Relaxed structures from a DFT study of these cases:
- C on O's site with added H near the interface of amorphous Al2O3 on β-Ga2O3(-201)
- C on O's site near the interface of amorphous Al2O3 on β-Ga2O3(-201)

They can include metastable forms and reference structures, such as a clean host or a free molecule. Learned potentials proposed many of the starting structures, and made any amorphous part.

A periodic cell (Al48CGa60O161, charge +3, net moment 1 μB), relaxed in r2SCAN:
270
Lattice="10.5862 0 0 0.3246 10.5813 0 0 0 25.3893" pbc="T T T"
Al 0.468 9.918 0.028
Ga 5.965 8.665 0.144
Ga 3.689 6.639 0.232
Ga 9.891 2.241 0.339
Ga 7.829 0.131 0.413
Ga 1.716 4.207 0.462
O 3.398 4.838 0.826
O 5.452 6.929 0.8
O 7.631 9.048 1.012
O 1.003 2.635 1.073
O 0.417 5.477 1.084
O 4.779 9.945 1.1
O 9.598 0.454 1.16
O 6.668 1.427 1.247
O 3.903 1.901 1.236
O 6.22 4.002 1.152
O 8.401 6.106 1.165
O 2.617 7.683 1.28
O 10.497 8.48 1.308
O 1.858 10.417 1.309
O 8.833 3.374 1.4
Ga 6.476 5.867 2.017
Ga 4.362 3.747 2.086
Ga 2.092 1.584 2.232
Ga 1.053 7.173 2.24
Ga 8.708 8.011 2.189
Ga 3.223 9.263 2.162
Ga 5.082 0.782 2.415
Ga 7.29 2.886 2.469
Ga 9.399 4.931 2.488
Ga 10.854 10.102 2.624
O 4.963 5.289 3.134
O 2.78 3.195 3.163
O 7.141 7.347 3.156
O 3.333 0.375 3.296
O 5.528 2.51 3.333
O 9.913 6.704 3.257
O 7.686 4.617 3.362
O 2.087 6.027 3.431
O 4.301 8.184 3.417
O 1.506 8.822 3.401
O 0.642 1.061 3.494
O 9.275 9.438 3.461
O 6.469 10.249 3.511
O 8.336 1.761 3.605
O 10.536 3.919 3.582
Ga 3.806 6.485 3.937
Ga 6.004 8.524 4.002
Ga 7.808 0.095 4.15
Ga 10.023 2.252 4.145
Ga 1.678 4.35 4.057
Ga 3.217 0.521 5.144
Ga 9.776 6.878 5.118
Ga 5.404 2.642 5.181
Ga 7.582 4.754 5.203
Ga 1.411 8.95 5.232
O 4.91 0.966 5.745
O 9.278 5.212 5.744
O 7.086 3.081 5.788
O 0.859 7.288 5.758
O 3.085 9.443 5.768
O 1.515 4.496 5.931
O 6.437 5.95 5.946
O 3.694 6.603 5.853
O 5.887 8.703 5.897
O 7.706 0.261 6.004
O 2.092 1.716 5.972
O 9.884 2.39 6.001
O 4.259 3.83 5.96
O 8.632 8.044 5.952
O 10.826 10.159 5.99
Ga 4.88 5.384 6.923
Ga 1.926 6.229 6.928
Ga 7.081 7.47 6.941
Ga 4.133 8.34 6.914
Ga 0.529 1.138 6.963
Ga 8.133 2.029 7.021
Ga 2.696 3.264 6.955
Ga 10.304 4.149 6.972
Ga 9.259 9.581 6.956
Ga 6.285 10.473 6.956
O 2.563 7.765 7.944
O 9.35 0.774 8.002
O 0.933 2.921 7.977
O 3.138 5.04 7.975
O 0.377 5.651 8.035
O 5.307 7.112 7.967
O 7.488 9.218 7.978
O 4.762 9.878 7.993
O 6.582 1.431 8.064
O 8.765 3.563 8.06
O 1.565 0.082 8.233
O 3.72 2.221 8.242
O 10.265 8.545 8.245
O 5.91 4.348 8.26
O 8.091 6.423 8.251
Ga 3.278 0.506 8.708
Ga 5.414 2.667 8.737
Ga 1.41 8.952 8.706
Ga 7.609 4.755 8.847
Ga 9.794 6.854 8.775
Ga 9.3 0.9 9.835
Ga 0.761 3.129 9.802
Ga 2.998 5.225 9.818
Ga 5.201 7.205 9.815
Ga 7.385 9.33 9.808
O 0.379 1.419 10.382
O 2.465 3.555 10.371
O 6.861 7.69 10.444
O 4.679 5.58 10.5
O 4.007 8.408 10.546
O 9.007 9.879 10.476
O 3.24 0.669 10.618
O 1.81 6.383 10.631
O 1.273 9.107 10.569
O 8.194 2.12 10.697
O 5.323 2.721 10.689
O 10.221 4.251 10.727
O 7.476 4.876 10.736
O 9.64 7.039 10.67
O 6.25 10.529 10.662
Ga 6.63 1.544 11.398
Ga 1.436 0.288 11.477
Ga 3.508 2.517 11.522
Ga 4.648 9.878 11.546
Ga 2.45 7.887 11.599
Ga 10.075 8.759 11.63
Ga 0.257 5.838 11.673
Ga 7.873 6.683 11.732
Ga 8.714 3.674 11.805
Ga 5.775 4.54 11.802
O 10.786 10.294 12.499
O 2.086 1.84 12.583
O 2.868 9.614 12.572
O 4.163 3.925 12.668
O 8.471 8.334 12.687
O 1.351 4.801 12.833
O 9.131 5.507 12.786
O 6.334 6.095 12.781
O 0.626 7.6 12.796
O 5.629 8.856 12.814
O 7.084 3.384 12.896
O 9.851 2.547 12.956
O 3.423 6.903 12.963
O 4.78 0.881 13.052
C 6.106 0.884 13.255
Ga 0.972 3.116 13.291
Ga 3.03 5.184 13.44
Ga 7.251 9.448 13.437
Ga 5.12 7.269 13.504
Ga 10.019 0.89 13.73
Al 2.606 9.744 14.305
O 6.256 1.494 14.533
Al 9.142 5.595 14.573
Al 0.446 7.717 14.614
O 1.109 0.432 14.846
Al 7.039 3.284 14.762
O 8.822 0.705 15.042
O 4.209 9.949 14.959
Al 4.522 0.985 15.104
O 0.834 3.05 15.149
O 8.711 3.975 15.116
O 10.759 6.048 15.125
O 5.66 4.398 15.231
O 2.912 5.093 15.249
O 1.97 8.389 15.216
O 7.899 6.646 15.318
O 7.096 9.462 15.306
O 5.238 7.296 15.377
O 3.44 2.293 15.48
O 9.804 8.727 15.488
Al 6.327 5.958 15.878
Al 1.713 1.728 16.006
Al 7.182 0.636 16.059
Al 9.905 3.107 16.149
Al 4.005 3.913 16.147
Al 5.348 8.962 16.223
Al 10.127 10.348 16.331
Al 8.286 8.134 16.389
O 7.342 2.442 16.473
Al 1.44 5.331 16.461
O 5.253 0.398 16.738
O 10.471 1.536 16.93
Al 2.146 8.507 17.047
O 10.633 4.323 17.217
O 8.537 10.426 17.308
O 6.791 5.295 17.429
O 1.391 6.929 17.355
O 6.656 8.247 17.416
O 3.808 9.118 17.35
O 2.69 4.363 17.459
O 0.811 9.667 17.452
O 2.31 1.08 17.563
O 5.019 3.467 17.699
O 9.184 7.162 17.716
Al 3.825 0.232 17.954
Al 6.852 3.387 17.952
Al 0.629 0.641 18.44
Al 8.127 5.887 18.39
Al 10.806 7.373 18.731
O 8.484 4.145 18.751
Al 3.807 4.172 18.77
Al 10.253 4.112 18.928
Al 7.911 0.535 18.965
O 6.728 1.885 19.078
Al 6.65 8.297 19.206
O 9.542 0.906 19.452
O 4.405 0.468 19.615
O 10.631 5.747 19.595
O 2.1 7.913 19.614
O 4.205 5.604 19.677
O 4.94 8.377 19.744
O 0.58 2.889 19.793
O 7.482 6.78 19.773
O 7.686 9.628 19.801
O 10.281 8.574 19.94
O 1.279 0.153 19.966
O 3.523 2.946 20.003
Al 3.616 7.211 20.144
Al 5.272 2.086 20.235
Al 1.994 3.075 20.842
Al 1.281 9.109 20.816
Al 4.42 9.761 20.814
O 5.86 3.722 20.92
Al 10.622 1.263 20.95
Al 9.065 9.371 21.058
Al 5.03 5.292 21.342
Al 0.322 5.795 21.35
Al 7.967 6.407 21.459
O 1.674 4.653 21.678
O 9.235 5.165 21.831
O 4.084 6.856 21.822
O 2.932 9.42 21.78
O 10.564 10.23 21.847
O 5.448 1.457 21.919
O 1.576 1.827 21.966
O 0.889 7.309 22.014
O 8.65 7.918 22.035
O 6.388 6.207 22.118
O 5.569 9.311 22.078
O 9.487 2.164 22.171
O 8.163 10.53 22.271
Al 5.624 3.11 22.744
O 4.285 4.352 22.715
Al 6.181 0.057 22.751
Al 8.899 3.675 22.902
Al 5.47 7.636 22.851
Al 9.252 0.629 23.224
Al 2.668 4.748 23.185
O 7.202 3.675 23.474
Al 3.106 9.396 23.579
Al 1.755 1.709 23.704
Al 0.993 7.345 23.754
Al 8.623 8.195 23.807
O 6.901 7.928 24.019
O 3.068 0.519 24.102
O 2.079 3.395 24.158
O 2.223 6.122 24.22
O 4.274 8.159 24.203
O 0.237 1.002 24.328
O 9.889 6.971 24.279
O 1.522 8.939 24.255
O 5.279 2.391 24.381
O 9.776 4.078 24.402
O 9.421 9.689 24.378
O 6.228 10.485 24.501
O 8.269 1.642 24.643
Al 4.505 0.953 25.148
Al 6.818 2.858 25.142
Al 9.599 5.577 25.321

A periodic cell (Al48CGa60O161, charge +3, net moment 1 μB), relaxed in r2SCAN:
270
Lattice="10.5862 0 0 0.3246 10.5813 0 0 0 25.3893" pbc="T T T"
Al 0.448 9.931 0.028
Ga 5.956 8.677 0.133
Ga 3.666 6.66 0.221
Ga 9.866 2.252 0.345
Ga 7.809 0.141 0.42
Ga 1.682 4.225 0.456
O 3.366 4.859 0.822
O 5.431 6.946 0.796
O 7.597 9.069 1.035
O 0.972 2.66 1.086
O 0.389 5.503 1.083
O 4.755 9.953 1.101
O 9.576 0.464 1.171
O 3.869 1.912 1.236
O 6.194 4.021 1.156
O 8.382 6.133 1.164
O 6.644 1.436 1.258
O 2.597 7.692 1.288
O 10.477 8.489 1.31
O 1.834 10.427 1.312
O 8.804 3.386 1.402
Ga 6.449 5.883 2.017
Ga 4.332 3.763 2.079
Ga 2.068 1.598 2.228
Ga 1.03 7.183 2.244
Ga 8.683 8.018 2.184
Ga 3.204 9.275 2.159
Ga 5.059 0.794 2.41
Ga 7.262 2.901 2.471
Ga 9.378 4.944 2.477
Ga 10.833 10.108 2.625
O 4.933 5.306 3.136
O 2.755 3.208 3.168
O 7.117 7.357 3.166
O 3.306 0.384 3.291
O 5.496 2.527 3.322
O 9.889 6.713 3.266
O 7.66 4.639 3.351
O 4.273 8.199 3.433
O 1.48 8.831 3.412
O 0.62 1.067 3.5
O 2.057 6.04 3.45
O 9.255 9.44 3.468
O 6.44 10.264 3.516
O 8.312 1.776 3.607
O 10.506 3.932 3.589
Ga 3.777 6.499 3.946
Ga 5.98 8.538 4.003
Ga 7.787 0.104 4.134
Ga 10.001 2.261 4.143
Ga 1.651 4.358 4.065
Ga 3.18 0.534 5.134
Ga 9.752 6.883 5.126
Ga 5.359 2.67 5.164
Ga 7.549 4.783 5.187
Ga 1.385 8.96 5.241
O 4.873 0.987 5.719
O 7.048 3.106 5.755
O 9.243 5.22 5.753
O 0.823 7.309 5.787
O 3.057 9.461 5.781
O 4.213 3.856 5.939
O 1.476 4.499 5.943
O 6.402 5.977 5.938
O 3.657 6.628 5.873
O 5.872 8.73 5.906
O 7.686 0.265 5.99
O 2.054 1.728 5.96
O 9.855 2.38 6.007
O 8.62 8.053 5.988
O 10.802 10.16 6.024
Ga 4.845 5.399 6.919
Ga 1.896 6.244 6.95
Ga 7.049 7.482 6.942
Ga 4.095 8.364 6.936
Ga 6.243 10.503 6.921
Ga 0.518 1.143 6.969
Ga 8.086 2.038 6.963
Ga 2.67 3.266 6.954
Ga 10.282 4.154 6.981
Ga 9.234 9.592 6.974
O 9.279 0.766 8.024
O 6.544 1.451 8.008
O 0.903 2.904 7.994
O 8.735 3.549 8.041
O 3.103 5.037 7.979
O 0.342 5.678 8.023
O 5.284 7.147 7.974
O 2.516 7.794 7.977
O 7.475 9.269 8.001
O 4.743 9.895 8.006
O 3.696 2.208 8.207
O 5.886 4.357 8.207
O 8.068 6.448 8.249
O 1.525 0.091 8.255
O 10.186 8.62 8.374
Ga 3.243 0.513 8.748
Ga 5.384 2.677 8.724
Ga 7.579 4.764 8.791
Ga 9.772 6.871 8.787
Ga 1.367 8.976 8.767
Ga 9.155 1.147 9.779
Ga 0.792 3.064 9.837
Ga 2.979 5.175 9.828
Ga 5.174 7.268 9.824
Ga 7.138 9.432 9.767
O 0.249 1.385 10.438
O 2.471 3.504 10.407
O 4.658 5.627 10.439
O 6.859 7.764 10.443
O 5.751 0.089 10.556
O 3.089 0.661 10.621
O 7.968 2.256 10.579
O 5.237 2.851 10.606
O 10.209 4.248 10.627
O 4.023 8.467 10.61
O 7.466 4.946 10.671
O 1.836 6.353 10.666
O 9.691 7.029 10.682
O 1.239 9.084 10.654
O 8.687 10.181 10.904
Ga 1.377 0.282 11.591
Ga 6.372 1.677 11.565
Ga 3.495 2.455 11.642
Ga 4.611 10.009 11.646
Ga 8.666 3.719 11.688
Ga 5.679 4.589 11.695
Ga 0.296 5.729 11.672
Ga 7.907 6.632 11.671
Ga 2.517 7.857 11.652
Ga 10.242 8.6 11.8
C 7.863 0.111 12.057
O 1.985 1.806 12.637
O 4.767 1.19 12.686
O 6.929 3.284 12.719
O 4.14 3.965 12.665
O 6.352 6.09 12.704
O 8.612 8.109 12.707
O 2.908 9.609 12.667
O 10.793 10.221 12.664
O 9.716 2.566 12.818
O 9.138 5.402 12.766
O 0.766 7.475 12.849
O 5.723 8.929 12.814
O 1.321 4.672 12.855
O 3.496 6.847 12.949
Ga 9.333 0.873 13.345
Ga 0.831 3.008 13.394
Ga 7.412 9.256 13.425
Ga 2.985 5.157 13.471
Ga 5.181 7.285 13.47
Al 2.813 9.727 14.443
Al 4.693 1.206 14.497
Al 6.919 3.369 14.532
Al 9.164 5.498 14.595
Al 0.62 7.604 14.668
O 6.37 1.696 14.877
O 4.478 10.153 14.926
O 1.309 0.249 15.134
O 9.063 0.904 15.13
O 8.579 3.871 15.055
O 0.214 5.942 15.136
O 0.746 2.911 15.218
O 5.698 4.506 15.212
O 2.212 8.234 15.184
O 7.295 9.515 15.217
O 3.565 2.306 15.34
O 2.909 5.051 15.274
O 8.036 6.681 15.311
O 5.369 7.379 15.308
O 10.02 8.727 15.413
Al 6.457 6.06 15.918
Al 1.89 1.722 15.985
Al 7.339 0.675 16.082
Al 4.088 3.892 16.106
Al 9.67 2.777 16.24
Al 5.578 9.055 16.168
Al 10.531 10.337 16.165
Al 8.496 8.26 16.443
Al 1.393 5.149 16.466
O 7.967 2.266 17.004
Al 2.376 8.314 16.994
O 5.689 0.152 17.05
O 0.088 1.369 17.104
O 10.51 4.173 17.208
O 8.738 10.194 17.232
O 1.525 6.784 17.347
O 6.774 8.101 17.331
O 3.983 9.071 17.255
O 2.681 4.152 17.424
O 6.949 5.248 17.394
O 2.622 1.052 17.533
O 1.067 9.47 17.454
O 5.123 3.481 17.681
O 9.328 7.176 17.713
Al 4.121 0.163 17.905
Al 6.998 3.396 18.086
Al 1.098 0.455 18.261
Al 8.228 5.924 18.38
Al 3.829 4.098 18.733
Al 0.343 7.411 18.697
Al 7.728 0.447 18.767
Al 10.235 4.103 18.943
O 8.478 4.225 18.976
Al 6.613 8.233 19.118
O 6.675 1.874 19.179
O 10.695 5.755 19.572
O 2.072 7.912 19.621
O 4.383 0.436 19.652
O 4.159 5.558 19.653
O 7.487 6.786 19.729
O 4.909 8.325 19.703
O 7.553 9.593 19.719
O 1.072 0.189 19.938
O 9.139 0.726 19.864
O 0.476 2.872 19.88
O 10.259 8.619 19.914
O 3.488 2.92 20.003
Al 3.584 7.167 20.12
Al 5.223 2.059 20.285
Al 1.957 3.084 20.843
Al 4.419 9.704 20.793
O 5.816 3.709 20.946
Al 1.21 9.089 20.884
Al 10.577 1.303 20.976
Al 9.004 9.525 20.956
Al 5.014 5.287 21.334
Al 0.315 5.813 21.326
Al 7.965 6.464 21.414
O 1.66 4.666 21.684
O 2.897 9.444 21.747
O 9.231 5.221 21.839
O 4.063 6.854 21.8
O 10.57 10.238 21.91
O 5.388 1.463 21.972
O 1.565 1.821 21.966
O 0.873 7.35 21.988
O 8.627 8.001 21.962
O 6.383 6.226 22.077
O 5.54 9.301 22.081
O 9.467 2.194 22.207
O 8.125 10.561 22.282
O 4.274 4.384 22.744
Al 6.142 0.059 22.755
Al 5.597 3.123 22.765
Al 5.462 7.628 22.838
Al 8.873 3.728 22.903
Al 9.23 0.636 23.236
Al 2.648 4.757 23.189
O 7.18 3.696 23.485
Al 3.092 9.408 23.557
Al 1.735 1.715 23.704
Al 0.968 7.368 23.738
Al 8.608 8.24 23.731
O 6.894 7.938 24.004
O 3.049 0.525 24.1
O 2.054 3.402 24.16
O 2.184 6.137 24.21
O 9.863 7.008 24.246
O 4.249 8.154 24.186
O 1.508 8.956 24.249
O 0.217 1.021 24.346
O 5.261 2.408 24.405
O 9.75 4.118 24.406
O 9.389 9.709 24.391
O 6.198 10.488 24.506
O 8.247 1.657 24.659
Al 4.481 0.964 25.149
Al 6.805 2.877 25.149
Al 9.576 5.626 25.307

A periodic cell (Al48CGa60O161, charge +3, net moment 1 μB), relaxed in r2SCAN:
270
Lattice="10.5862 0 0 0.3246 10.5813 0 0 0 25.3893" pbc="T T T"
Al 0.459 9.915 0.043
Ga 5.955 8.678 0.138
Ga 3.669 6.658 0.228
Ga 7.817 0.142 0.441
Ga 9.87 2.247 0.367
Ga 1.686 4.226 0.46
O 3.375 4.856 0.806
O 5.437 6.942 0.786
O 7.604 9.062 1.023
O 0.982 2.655 1.077
O 0.397 5.504 1.074
O 4.755 9.956 1.1
O 9.581 0.464 1.177
O 6.642 1.438 1.249
O 3.876 1.914 1.234
O 6.193 4.016 1.15
O 8.383 6.129 1.161
O 2.595 7.697 1.276
O 10.48 8.488 1.306
O 1.838 10.425 1.311
O 8.803 3.39 1.4
Ga 6.451 5.883 2.02
Ga 4.334 3.763 2.081
Ga 2.071 1.599 2.237
Ga 1.032 7.185 2.245
Ga 8.684 8.02 2.192
Ga 3.203 9.275 2.167
Ga 5.056 0.796 2.423
Ga 7.26 2.902 2.478
Ga 9.371 4.948 2.486
Ga 10.834 10.112 2.637
O 4.931 5.31 3.123
O 2.754 3.216 3.155
O 7.113 7.36 3.155
O 3.307 0.388 3.296
O 5.498 2.526 3.328
O 9.888 6.716 3.26
O 7.655 4.637 3.356
O 2.064 6.037 3.429
O 4.278 8.194 3.417
O 1.482 8.833 3.407
O 0.619 1.077 3.491
O 9.249 9.447 3.458
O 6.447 10.259 3.506
O 8.313 1.77 3.598
O 10.511 3.931 3.574
Ga 3.777 6.5 3.948
Ga 5.98 8.537 4.009
Ga 9.997 2.266 4.147
Ga 1.651 4.363 4.062
Ga 7.784 0.105 4.153
Ga 3.185 0.533 5.148
Ga 9.749 6.887 5.127
Ga 5.37 2.659 5.181
Ga 7.549 4.776 5.202
Ga 1.376 8.963 5.243
O 4.881 0.977 5.729
O 9.248 5.218 5.742
O 7.058 3.096 5.769
O 0.833 7.297 5.76
O 3.054 9.452 5.765
O 4.221 3.854 5.939
O 1.482 4.504 5.931
O 6.402 5.977 5.934
O 3.658 6.622 5.862
O 5.858 8.723 5.898
O 7.675 0.27 6
O 2.053 1.728 5.96
O 9.851 2.399 6.001
O 8.605 8.057 5.956
O 10.783 10.174 5.983
Ga 2.665 3.274 6.948
Ga 4.845 5.403 6.918
Ga 1.896 6.244 6.946
Ga 7.047 7.492 6.944
Ga 4.097 8.362 6.929
Ga 0.492 1.149 6.963
Ga 8.096 2.037 7.01
Ga 10.275 4.154 6.979
Ga 9.225 9.595 6.968
Ga 6.249 10.491 6.959
O 9.3 0.785 8.013
O 6.542 1.452 8.034
O 0.904 2.915 7.981
O 3.106 5.043 7.979
O 0.348 5.662 8.019
O 5.276 7.139 7.971
O 2.526 7.788 7.965
O 7.459 9.236 7.987
O 4.72 9.9 7.988
O 8.728 3.567 8.052
O 1.513 0.091 8.218
O 3.693 2.228 8.21
O 5.882 4.367 8.217
O 8.063 6.439 8.243
O 10.236 8.558 8.256
Ga 3.223 0.524 8.701
Ga 5.383 2.689 8.717
Ga 1.372 8.975 8.738
Ga 7.572 4.769 8.814
Ga 9.771 6.859 8.767
Ga 9.204 0.917 9.849
Ga 0.758 3.08 9.816
Ga 2.985 5.185 9.832
Ga 5.176 7.246 9.823
Ga 7.369 9.345 9.823
O 0.293 1.398 10.426
O 2.453 3.515 10.402
O 6.853 7.697 10.447
O 4.663 5.606 10.473
O 8.995 9.863 10.51
O 3.122 0.65 10.572
O 5.297 2.821 10.619
O 1.82 6.367 10.648
O 4.014 8.441 10.611
O 1.242 9.124 10.617
O 6.231 10.554 10.641
O 10.195 4.243 10.659
O 7.452 4.875 10.711
O 9.654 7.013 10.654
O 8.068 2.075 10.757
Ga 6.416 1.579 11.5
Ga 1.362 0.294 11.567
Ga 3.51 2.448 11.572
Ga 0.262 5.785 11.643
Ga 2.449 7.892 11.629
Ga 10.103 8.743 11.632
Ga 4.628 9.982 11.561
Ga 8.661 3.684 11.729
Ga 7.892 6.637 11.684
Ga 5.71 4.561 11.765
O 4.68 1.179 12.606
O 2.028 1.796 12.623
O 2.857 9.633 12.631
O 10.68 10.311 12.637
O 4.128 3.953 12.659
O 6.335 6.105 12.736
O 8.55 8.192 12.682
O 9.134 5.461 12.765
O 0.68 7.591 12.777
O 5.681 8.946 12.845
O 9.756 2.616 12.88
O 6.997 3.339 12.905
O 1.304 4.738 12.854
O 3.44 6.891 12.952
Ga 0.895 3.033 13.304
C 7.166 0.76 13.378
Ga 9.284 0.943 13.396
Ga 2.987 5.18 13.429
Ga 5.135 7.297 13.445
Ga 7.366 9.252 13.475
Al 4.575 1.129 14.359
O 6.492 1.26 14.445
Al 2.757 9.735 14.392
Al 9.227 5.56 14.56
Al 0.562 7.717 14.582
Al 7.095 3.369 14.786
O 4.419 10.118 14.887
O 8.79 3.936 15.103
O 0.246 6.054 15.114
O 1.33 0.292 15.155
O 9.158 1.079 15.231
O 0.947 2.951 15.154
O 5.733 4.489 15.22
O 2.961 5.093 15.245
O 2.149 8.279 15.169
O 3.691 2.301 15.335
O 8.029 6.668 15.302
O 5.344 7.378 15.305
O 7.328 9.418 15.324
O 9.98 8.81 15.454
Al 6.426 6.064 15.881
Al 2.01 1.735 15.957
Al 9.966 2.864 16.071
Al 4.113 3.935 16.096
Al 7.235 0.625 16.179
Al 5.538 9.023 16.182
Al 10.511 10.428 16.213
O 7.263 2.462 16.442
Al 1.455 5.241 16.421
Al 8.459 8.174 16.378
O 5.59 0.174 16.933
Al 2.325 8.386 16.969
O 0.095 1.487 17.144
O 10.621 4.226 17.147
O 3.948 9.086 17.258
O 8.705 10.457 17.339
O 2.679 4.202 17.39
O 6.885 5.305 17.392
O 1.536 6.838 17.355
O 6.763 8.121 17.366
O 2.635 1.102 17.539
O 1.045 9.563 17.47
O 5.054 3.537 17.695
O 9.321 7.174 17.698
Al 4.1 0.17 17.895
Al 6.875 3.432 17.943
Al 1.1 0.547 18.296
Al 8.228 5.895 18.351
Al 3.772 4.132 18.739
Al 0.35 7.379 18.695
O 8.501 4.133 18.758
Al 7.747 0.441 18.932
Al 10.266 4.073 18.864
O 6.697 1.898 19.059
Al 6.615 8.199 19.148
O 4.424 0.44 19.628
O 10.658 5.734 19.553
O 2.042 7.905 19.643
O 4.125 5.572 19.669
O 7.515 6.743 19.727
O 4.902 8.322 19.709
O 0.485 2.852 19.845
O 7.529 9.563 19.782
O 10.249 8.622 19.92
O 1.129 0.185 19.953
O 9.138 0.649 19.979
O 3.478 2.92 19.988
Al 3.567 7.182 20.145
Al 5.247 2.083 20.24
Al 1.952 3.066 20.841
Al 4.445 9.719 20.791
O 5.825 3.717 20.915
Al 1.247 9.117 20.894
Al 10.584 1.265 20.99
Al 9.011 9.55 21.011
Al 5.01 5.288 21.328
Al 0.305 5.784 21.317
Al 7.97 6.457 21.427
O 1.656 4.653 21.67
O 2.926 9.435 21.749
O 9.222 5.197 21.822
O 4.062 6.851 21.815
O 5.429 1.462 21.925
O 10.608 10.205 21.945
O 1.561 1.817 21.974
O 0.856 7.331 21.968
O 8.642 7.995 21.968
O 6.38 6.23 22.068
O 5.56 9.303 22.077
O 9.484 2.181 22.219
O 8.14 10.555 22.326
Al 5.603 3.113 22.749
O 4.272 4.363 22.718
Al 6.148 0.064 22.764
Al 5.464 7.632 22.844
Al 8.876 3.713 22.911
Al 2.65 4.752 23.181
Al 9.248 0.634 23.273
O 7.179 3.684 23.474
Al 3.098 9.406 23.567
Al 1.737 1.715 23.715
Al 0.967 7.362 23.726
Al 8.614 8.238 23.748
O 6.9 7.933 24.001
O 3.052 0.524 24.099
O 2.055 3.405 24.155
O 2.19 6.139 24.188
O 9.865 6.999 24.241
O 4.258 8.16 24.187
O 1.511 8.947 24.24
O 0.224 1.017 24.355
O 5.265 2.388 24.383
O 9.751 4.12 24.401
O 9.404 9.701 24.405
O 6.191 10.48 24.505
O 8.255 1.654 24.664
Al 4.482 0.956 25.16
Al 6.8 2.866 25.152
Al 9.58 5.621 25.312
